According to HSE06 hybrid DFT, bromine pentafluoride [Pnma] has a theoretical least direct gap of 5.45 eV.
According to r2SCAN meta-GGA, the Sc-Mg-Co compound Sc2Mg3Co3 [P21/m] (remark: the magnetic order is undecided) has a largest atomic moment of 1.74 μB, a magnetisation of 0.28 T, a size of the spin polarisation at Fermi level of 24 % and a lead of parallel spins over the best other order of 0.0 meV per magnetic atom.
At the r2SCAN+rVV10 level, Zr2PtSb4 (zirconium platinum antimonide) [P21/m] shows a net magnetic moment of 0.00 μB per atom.
At the r2SCAN+U+rVV10 level, FeReF7 (iron rhenium fluoride) [P21] shows a net magnetic moment of 0.00 μB per atom.